DFT results

Mg3SeTe2 [P-3m1] by DFT-PBE -> electron effective mass 0.24 m_0
tantalum(IV) sulfide, 2D sheet by DFT-r2SCAN -> DOS near E_F (about ±0.2 eV) 0.504 states/eV per atom
A15 triniobium aluminide, +1% [110] uniaxial strain by DFT-PBE (remark: doubtful: the cells may differ in a second way, such as a distortion that only some of them made, so their differences needn't come from the stated change) -> DOS near E_F (about ±0.2 eV) 1.429 states/eV per atom, strain-induced change in total energy -2.086 meV atom⁻¹, axial stress under uniaxial loading (tensile positive) -0.149 GPa
ordered Sn0.25Si0.75O2 [C2] by DFT-PBE (remark: doubtful) -> harmonic average of the effective mass of holes over crystal directions 4.870 m_0